Task: estimate the PBEsol + Kubo-Greenwood result for germanium atoms randomly occupying molybdenum lattice sites in cubic Mo in Im-3m, cubic (mean over directions with stationary atoms, 12.0 defects for every 100 sites of the host lattice).
Answer: residual electrical resistivity 90.2 micro-ohm cm and ρ_res/c (c = defect concentration) 7.5 μΩ cm per % of sites

Q: What does LDA + Kubo-Greenwood on PBEsol geometries give for randomly placed Zn atoms on Ru sites in RuAl in Pm-3m (2.8 per 100 lattice sites, or 6% of the Ru sites, atoms at rest, averaged over directions)?
A: The residual electrical resistivity is 17.4 micro-ohm cm and the ρ_res/c (c = defect concentration) is 6.1 μΩ cm per % of sites.

Q: What does r²SCAN + Kubo-Greenwood on PBEsol geometries give for a-Ru54Mo36N10 (generated by the melt-quench method, ionic motion neglected) (remark: this method missed its lab check on glasses; a learned potential made the glass)?
A: The ρ_0 is 117 micro-ohm cm.

Task: estimate the PBEsol + Kubo-Greenwood result for randomly placed Zr atoms on Si sites in Zr2Si in I4/mcm (6.2 per 100 lattice sites, or 19% of the Si sites, atoms at rest, averaged over directions).
Answer: residual electrical resistivity 175 micro-ohm cm and ρ_res/c (c = defect concentration) 28 μΩ cm per % of sites

Q: What does LDA + Kubo-Greenwood on PBEsol geometries give for a random distribution of interstitial nitrogen in cubic CoSi in P213, cubic (c = 3.1/100 per lattice site, FM starting guess, static ions, averaged over current directions, 1/ρ = 1/ρ_↑ + 1/ρ_↓) (remark: not checked against measurements; spin mixing could raise it; unreliable and perhaps mostly an artifact, as the method gives even the perfect crystal a sizable resistivity; the host has few or slow carriers, so it may be off severalfold)?
A: The residual electrical resistivity is 379 micro-ohm cm and the ρ_res/c (c = defect concentration) is 120 μΩ cm per % of sites.

Q: What does LDA + Kubo-Greenwood on PBEsol geometries give for a random distribution of interstitial oxygen in hexagonal Co in P63/mmc, hexagonal (c = 3.1/100 per lattice site, FM starting guess, static ions, averaged over current directions, 1/ρ = 1/ρ_↑ + 1/ρ_↓) (remark: not checked against measurements; spin mixing could raise it; functionals differ widely on it)?
A: The residual electrical resistivity is 39.7 micro-ohm cm and the ρ_res/c (c = defect concentration) is 13 μΩ cm per % of sites.

Q: What does LDA + Kubo-Greenwood on PBEsol geometries give for copper atoms randomly occupying aluminum lattice sites in trigonal Al3Cu2 in P-3m1, trigonal (6.0 defects per 100 lattice sites, i.e. 10% of the Al sublattice, static lattice, directionally averaged)?
A: The residual electrical resistivity is 12.4 micro-ohm cm and the ρ_res/c (c = defect concentration) is 2.1 μΩ cm per % of sites.

Q: What does PBEsol + Kubo-Greenwood give for amorphous Rh35Ti65 (melt-quenched, atoms at rest) (remark: the same calculation in r2SCAN missed its lab check on glasses; a learned potential made the glass)?
A: The ρ_0 is 149 micro-ohm cm.

Q: What does PBEsol + Kubo-Greenwood give for chlorine atoms randomly occupying ruthenium lattice sites in hexagonal Ru in P63/mmc, hexagonal (mean over directions with stationary atoms, 3.1 defects for every 100 sites of the host lattice)?
A: The residual electrical resistivity is 27.6 micro-ohm cm and the ρ_res/c (c = defect concentration) is 8.8 μΩ cm per % of sites.

Task: estimate the PBEsol + Kubo-Greenwood result for randomly placed Si atoms on Al sites in IrAl in Pm-3m (2.8 per 100 lattice sites, or 6% of the Al sites, atoms at rest, averaged over directions) (remark: the extrapolation to zero broadening is over 20% unsure; unreliable and perhaps mostly an artifact, as the method gives even the perfect crystal a sizable resistivity).
Answer: residual electrical resistivity 5.0 micro-ohm cm and ρ_res/c (c = defect concentration) 1.8 μΩ cm per % of sites

Q: What does LDA + Kubo-Greenwood on PBEsol geometries give for copper atoms randomly occupying titanium lattice sites in cubic TiN in Fm-3m, cubic (2.9 defects per 100 lattice sites, i.e. 6% of the Ti sublattice, static lattice, directionally averaged)?
A: The residual electrical resistivity is 22.7 micro-ohm cm and the ρ_res/c (c = defect concentration) is 7.9 μΩ cm per % of sites.

Q: What does PBEsol + Kubo-Greenwood give for zirconium atoms randomly occupying aluminum lattice sites in tetragonal Al2Cu in I4/mcm, tetragonal (11.9 defects per 100 lattice sites, i.e. 18% of the Al sublattice, static lattice, directionally averaged) (remark: many defects may have changed form on relaxing)?
A: The residual electrical resistivity is 112 micro-ohm cm and the ρ_res/c (c = defect concentration) is 9.4 μΩ cm per % of sites.